Simulation summary

Tungsten on the hafnium site adjacent to an oxygen vacancy defect in baddeleyite-type HfO₂ (charge +1, spin 1/2, on the O site with 4 Hf at a mean 2.20 Å, about C1 symmetry, nucleus: W with 6 O at 1.94 to 2.21 Å, part of the defect and with the most spin) was studied in DD-PBE0 on HSE06 geometries, where its Voronoi spin population of the atom equals 0.838 electrons. Within HSE06-D3(BJ)//r²SCAN+rVV10, the reaction O-SnCl3* + NH3 → O-SnCl2(NH2)* + HCl (co-reactant's ligand exchange; following O-H* + SnCl4 → O-SnCl3* + HCl; the grafted Sn is bonded to one O of the surface) on α-cristobalite SiO₂(101) surface with 4.9 single silanol groups/nm² (periodic cell with a 1.63 nm² cross section) (remark: not checked against measurements) is found to have an energy change on reactant adsorption (adsorbed minus separated) of -1.36 eV, an E_rxn (non-interacting reactants to non-interacting products) of 0.46 eV, an overall reaction energy at the most favourable site found (isolated reactants → isolated products) of 0.42 eV, an energy of reaction with all products still adsorbed, relative to the isolated reactants of -0.04 eV and an energy cost of releasing the product molecule from the surface into the gas phase of 0.50 eV.